Computed values

We ran DFT (PBE) on a Vac_Ni[0] center in As2Ni2Sr in I4/mmm, no. 139 (25-atom supercell, +1.2% in-plane biaxial strain, (001)-oriented in the ordered crystal's frame) and found that its electronic DOS in a window of about ±0.4 eV centered on the Fermi energy is 0.629 states/eV per atom.
When a Vac_Ag[0] center in AgAl2Ti in P4/mmm, no. 123 (32-atom supercell) is calculated with r2SCAN meta-GGA, the electronic DOS in a window of about ±0.4 eV centered on the Fermi energy is 0.473 states/eV per atom.